Computed values

| compound | symmetry | functional | remark | energy of mixing from Ge2Si3C3 and Ge2Sn3C3 in the Pm structure [meV/atom] |
|---|---|---|---|---|
| Ge4Sn3Si3C6 | Cm | vdW-DF3-opt1 | doubtful: it includes the strain energy of another functional's geometry | 29.41 |